Simulation summary

1. CrTe2, 2D sheet, uniaxial strain ε_yy = +4%, y in-plane and ⊥ shortest lattice vector: GGA-PBE electronic DOS in a window of about ±0.2 eV centered on the Fermi energy 0.574 states/eV per atom, spin polarisation in the vicinity of the Fermi level 61.86 %, maximum local spin moment 2.940 Bohr magnetons
2. BaPbRu2O6 (Imm2, No. 44): AM05 electronic DOS in a window of about ±0.2 eV centered on the Fermi energy 0.565 states/eV per atom, spin polarisation in the vicinity of the Fermi level -1.96 %, maximum local spin moment 1.087 Bohr magnetons